Computed values

Formula, Space group, System, Theory, Remark, Ionization energy [eV]
ordered AgBr₀.₅I₀.₅ (1 0 0) surface, C2/m, 6.4 Å thick, DFT (PBE), "doubtful: the cells may differ in a second way, such as a distortion that only some of them made, so their differences needn't come from the stated change", 5.77
A-type Y₂O₃ (11-20) surface, P-3m1, 5.5 Å thick, DFT-LDA, -, 4.21
ordered GaP₀.₈As₀.₂ (0 1 0) surface, Cm, 5.8 Å thick, DFT (PBEsol), -, 5.31
MgZnHgTe3, Imm2, "(100) surface, 8.9 Å film", DFT (PBEsol), -, 5.25